First-principles data

We ran PET-OMat-S (machine-learned potential) on the (001) cubic nickel monoxide surface (space group Fm-3m) (8.4 Å thick layer) (remark: not the ground state) and found that its surface formation energy is 0.92 J m-2.

When the (100) orthorhombic nickel monosilicide surface (space group Pmmn) (9.0 Å thick layer) is calculated with PBE, the D(E) averaged from about 0.2 eV below to about 0.2 eV above EF is 0.392 states/eV per atom.

We ran PBE on a B_{Si} center (site 1 of 2) in monoclinic GeSi3O8 (space group P2/m) (1 in every 12 substituted) and found that its calculated largest eigenvalue gap in the neighborhood of the Fermi level is 3.168 eV and its calculated E_LUMO − E_HOMO is 0.000 eV.

When monoclinic Pb3Sn3S3Te2Se (space group Cm) is calculated with r2SCAN+rVV10, the ΔE_mix vs. R3m PbSnSSe and R3m PbSnSTe is 4.245 meV atom⁻¹.

When the (0001) A-gadolinium(III) oxide surface (5.8 Å thick layer) is calculated with LDA, the ionization energy is 6.07 eV.

We ran PET-OMAD-S+D3(BJ) (machine-learned potential) on the (10-10) trigonal In3AlGa2P3As3 surface (space group P31m) (18.5 Å thick layer) and found that its surface formation energy is 0.73 J m-2.

When ScNbRu2Si2 (space group Pmn21) is calculated with PET-OMat-S (machine-learned potential), the bulk modulus B0 is 186 GPa.

When the (001) orthorhombic CoPt surface (space group Pmma) (9.1 Å thick layer) is calculated with PBEsol, the surface formation energy is 2.12 J m-2.

When a sheet of AlGa5Se3S3 is calculated with PBEsol, the calculated largest eigenvalue gap in the neighborhood of the Fermi level is 1.853 eV and the calculated E_LUMO − E_HOMO is 1.853 eV.

When a 2D sheet of Hf2Te3Se is calculated with PBE, the work function is 4.77 eV.

When orthorhombic SnSi3 (space group Pmn21) is calculated with PET-OMAD-S (machine-learned potential), the heat of formation is 0.10 eV per atom.

When a neutral Si vacancy (site 1 of 3) in GeSi3C3Sn (space group P3m1) (32-atom cell, from the pure elements) is calculated with PBEsol (remark: doubtful: it includes the strain energy of another functional's geometry), the formation enthalpy is 3.98 eV.